DFT results

Task: estimate the transition-state theory on HSE06-D3(BJ)//r2SCAN+rVV10 result for the etch step (*Si)CF3 + HF(g) → *SiF + CHF3(g) (HF breaking the last C-Si back bond; once the site has reacted with 2 F2; C in place of the reacting Si atom) on F-Si(100) surface (2×1, 1 F on each dimer atom) (1.18 nm² cell) (remark: r2SCAN+rVV10 missed its lab check on barriers).
Answer: log10 reaction rate (s⁻¹ per free site, from gas, 1 Torr, 25 °C) -26.1, log10 reaction rate (s⁻¹ per free site, from gas, 1 Torr, 250 °C) -13.5, log10 reaction rate (s⁻¹ per free site, from gas, 1 Torr, 600 °C) -6.6, log10(k/s⁻¹) for barrier crossing from the adsorbed state at 25 °C -20.3 and log10(k/s⁻¹) for barrier crossing from the adsorbed state at 250 °C -6.1